{"compound": "wurtzite AlN", "space_group": "P63mc", "system": "Mg on Al's site next to interstitial H, charge +1, spin 1/2, about Cs symmetry, nucleus: N with 3 Al at 1.91 Å and 1 Mg at 2.23 Å, with the most spin", "method": "r2SCAN on HSE06 geometries", "quadrupole coupling eQVzz/h of ¹⁴N [MHz]": 3.83, "net spin on the atom (in its Voronoi cell) [electrons]": 0.488}